Compound, Symmetry, Case, Theory, Remark, Result
Pb₂SnSeTe₂, "Imm2, orthorhombic", (010) plane strained biaxially by +0.8%, r2SCAN meta-GGA, -, "elastic strain energy 0.994 meV per atom; average in-plane normal stress (+ tensile, − compressive) 0.632 GPa"
ScInN₂, "R3̄m, rhombohedral", (0001) plane strained biaxially by +1%, LAK, -, "elastic strain energy 3.046 meV per atom; average in-plane normal stress (+ tensile, − compressive) 4.694 GPa"
TiO₂, "P6₄22, hexagonal", (0001) plane strained biaxially by -1%, Buckingham (force field), -, "elastic strain energy 0.490 meV per atom; average in-plane normal stress (+ tensile, − compressive) -0.366 GPa"
SiO₂, "I4̄, tetragonal", (110) plane strained biaxially by +0.75%, non-SCC DFTB (tight binding), doubtful, "elastic strain energy 0.351 meV per atom; average in-plane normal stress (+ tensile, − compressive) 0.509 GPa"
Cu2NiSn, Pmmn, +1.5% biaxial strain in the (001) plane, PET-MAD-S 1.6 (machine-learned potential), -, "elastic strain energy 3.582 meV per atom; average in-plane normal stress (+ tensile, − compressive) 2.805 GPa"
Nb3ZrO8, Cmmm, +3.6% biaxial strain in the (010) plane, r2SCAN meta-GGA, doubtful, elastic strain energy 43.17 meV per atom
NaLi₂H₃, "P3̄m1, trigonal", "under uniaxial strain of +2% in the [112̄0] direction, other dimensions fixed", DFT (PBE), -, elastic strain energy 0.848 meV per atom; uniaxial stress (tension positive) 1.320 GPa
Cs2AgYCl6, Fm-3m, +1% biaxial strain in the (001) plane, DFT (PBEsol), -, "elastic strain energy 0.633 meV per atom; average in-plane normal stress (+ tensile, − compressive) 0.397 GPa"
ZrMoN₂, "C2/m, monoclinic", "under biaxial strain of +1.6% in the (001) plane, other dimensions fixed", DFT (PBEsol), doubtful, elastic strain energy 9.034 meV per atom
Zn₂Te₃O₈, "C2/c, monoclinic", (001) plane strained biaxially by +1%, PET-OMat-S (machine-learned potential), -, "elastic strain energy 0.863 meV per atom; average in-plane normal stress (+ tensile, − compressive) 0.892 GPa"
VZrSe₄, -, "freestanding sheet, both in-plane lattice constants changed by +3.6%", MACE-MPA-0 (machine-learned potential), -, elastic strain energy 17.54 meV per atom; mean in-plane 2D stress (positive = tensile) 1.881 N/m
CaHBr, P4/nmm, "+2% biaxial strain in the (001) plane, other dimensions held", SevenNet-l3i5+D3(BJ) (machine-learned potential), -, "elastic strain energy 4.721 meV per atom; average in-plane normal stress (+ tensile, − compressive) 1.887 GPa"
MgCd2S3, P63mc, +2% biaxial strain in the (10-10) plane, r2SCAN meta-GGA, -, "elastic strain energy 4.697 meV per atom; average in-plane normal stress (+ tensile, − compressive) 1.642 GPa"
BaPbZr₂O₆, "Pmm2, orthorhombic", (010) plane strained biaxially by -1.5%, PET-OMat-S+D3(BJ) (machine-learned potential), -, "elastic strain energy 5.979 meV per atom; average in-plane normal stress (+ tensile, − compressive) -4.568 GPa"
SnSiGe₂, "P31m, trigonal", (0001) plane strained biaxially by -1.5%, PET-OMat-S (machine-learned potential), -, "elastic strain energy 4.946 meV per atom; average in-plane normal stress (+ tensile, − compressive) -2.061 GPa"
YScNi₂Ga₁₀, "Pmmm, orthorhombic", strained +3% in shear between [100] and [001], MACE-MPA-0 (machine-learned potential), -, elastic strain energy 1.932 meV per atom; τ 1.207 GPa